Compound	Symmetry	Case	Functional	Remark	Result
cubic Cs₂CuF₆K	Fm-3m	point defect O_F, substitution level 1/24	PBE0-1/3	doubtful: the run may have ended in a false, metastable or unconverged electronic or spin state	calculated widest band gap in the vicinity of the Fermi level 3.209 eV; calculated electronic gap between occupied and empty levels 0.000 eV
rhombohedral F₆SnZn	R-3	-	GGA-PBEsol	-	enthalpy of formation -2.43 eV per atom
CuZn2Al	I4/mmm	(100) surface, 3.8 Å film	r²SCAN	-	specific surface energy 1.19 J m-2
rhombohedral AlGaN₂	R3m	point defect C_N (next to 1 Al and 3 Ga), substitution level 1/16	HSE	-	ΔE_sub 4.30 eV
tetragonal Ag₂AlGaSe₄	I-4	point defect Zn_Al, substitution level 1/4	LDA	doubtful: it includes the strain energy of another functional's geometry	ΔE_sub 1.39 eV
TiSiO4	F-43m	V substituting for Si, 1 in 4	WC	doubtful: it includes the strain energy of another functional's geometry	ΔE_sub 1.83 eV
monoclinic Hf₃Se₈Ti	P2/m	point defect As_Se (site 3 of 4), 6.25% As-doped	vdW-DF-cx	-	density of states N(E) averaged over approximately E_F ± 0.4 eV 0.225 states/eV per atom
GaAl3B2P6	C2	C substituting for P (next to 2 Al and 2 B), 1 in 18	r²SCAN	doubtful	ΔE_sub 2.50 eV
orthorhombic Al₄As₃P	Pmn2₁	point defect Ti_Al (site 3 of 4), substitution level 1/16	r²SCAN	-	total magnetic moment per cell 1 μB; maximum local spin moment 0.827 μB
Cd3S2Se	C2/c	-	BLYP	-	calculated energy band gap 0.00 eV
hexagonal Ge₃Ta₂Ti₃	P6₃/mcm	point defect Vac_Ti (q = 0), 32 atoms per supercell	GGA-PBEsol	-	density of states N(E) averaged over approximately E_F ± 0.4 eV 0.624 states/eV per atom
monoclinic CaHfLa₂O₆	P2₁/c	-	HSE	-	calculated E_g^dir 6.453 eV
Ta2S3	P6322	Sb substituting for Ta (site 1 of 3), 1 in 24	r²SCAN	-	unit-cell parameter a 5.782 Å; c lattice constant 12.58 Å; mean dopant-site bond length (CN = 6) 2.692 Å; volume change per atom 1.666 %
orthorhombic Ni₄Pt₃(010) surface	Immm	film thickness 8.9 Å	BEEF-vdW	-	net magnetic moment μ 0.59 μ_B/atom
tetragonal Al₃Ru₂	I4/mmm	-	r²SCAN	-	density of states N(E) averaged over approximately E_F ± 0.2 eV 0.240 states/eV per atom
MoNb₄	-	thin film exposing the (110) face, parent-cubic {310} orientation, with a thickness of about 10 Å	GGA-PBEsol	-	density of states N(E) averaged over approximately E_F ± 0.2 eV 1.060 states/eV per atom